Ruddlesden-Popper Sr2MnO4 by r²SCAN+U → nearest-neighbour bond length d(Mn–O) 1.89 Å, nearest-neighbour bond length d(Sr–O) 2.50 Å
Y3ScCSb2 (Immm, no. 71) by r2SCAN → CIELAB lightness L* 63, color coordinate a* 0.00, yellowness (b*) -8, metric chroma C*_ab 8